Calculated properties

Formula; Space group; Theory; Bulk modulus [GPa]; experiment
HgGeTe; P3m1, No. 156; r²SCAN+rVV10; 24; -
Ir₅Mn; P2/m, No. 10; r²SCAN; 313; -
half-Heusler ScNiBi; F-43m; r²SCAN; 99; -
NiYBC; P4/nmm, No. 129; GGA-PBEsol; 173; -
suanite (dimagnesium diborate); -; r²SCAN; 130; -
Rh₂NiTe₄; C2/m, No. 12; r²SCAN; 77; -
CaCoNiSi2; I-4m2; GGA-PBEsol; 118; -
SnNbZr; I4/mmm, No. 139; r²SCAN; 131; -
CaBaP₄O₁₂; P2₁/c, No. 14; r²SCAN+rVV10; 44; -
TiTa2C3; Immm; r²SCAN; 315; -
GaY₃N₂; P6₃/mmc, No. 194; r²SCAN; 113; -
SrMgH4; Cmc21; r²SCAN; 41; -
RuWTa₂; Fm-3m, No. 225; r²SCAN; 268; -
trivanadium heptaoxide (V₃O₇); C2/c, No. 15; r²SCAN+U; 83; -
KSbP2S6; P21; r²SCAN; 15; -
K2BaF4; I41/amd; r²SCAN; 45; -
anhydrous zinc sulfate (ZnSO₄); F-43m, No. 216; r²SCAN; 79; -
CuAu-ordered AlGaAs₂; P-4m2, No. 115; r²SCAN; 74; -
rock-salt yttrium monoantimonide; Fm-3m, No. 225; r²SCAN; 64; bulk modulus 66 GPa (NaCl type)
Tl₂Ge₂Se₅; C2/c, No. 15; r²SCAN+rVV10; 21; -
LiSnCl3; R3c; r²SCAN; 13; -
Co7Si; Fm-3m; r²SCAN; 204; -
alpha-copper(II) pyroarsenate; -; r²SCAN; 77; -
ZrFeSbO₆; P4₂nm, No. 102; r²SCAN+U; 206; -
Ta₂La₂SrN₆; I4/mmm, No. 139; r²SCAN; 141; -
CrTlO₃; Pnma, No. 62; r²SCAN+U; 196; -
Bi2Sn2S5; P-3m1; r²SCAN+rVV10; 41; -
TiSe₅; Cmcm, No. 63; r²SCAN; 23; -
tricalcium magnesium disilicate (Ca₃MgSi₂O₈); P2₁/c, No. 14; r²SCAN; 111; -
tetragonal palladium monoxide; P4₂/mmc, No. 131; r²SCAN; 180; -
ZnHg₃S₄; P-43m, No. 215; r²SCAN; 63; -
AlBa₃O; Pm-3m, No. 221; r²SCAN; 35; -